Simulation summary

compound & symmetry & system & functional & result \\
\hline
Rb₂InBiI₆ & R3 & at 1 GPa & HSE & calculated smallest direct gap 1.310 eV \\
Na$_{2}$Bi$_{2}$O$_{2}$SSe & P4mm, no. 99 & - & BLYP & volume 20.7 Å³/atom \\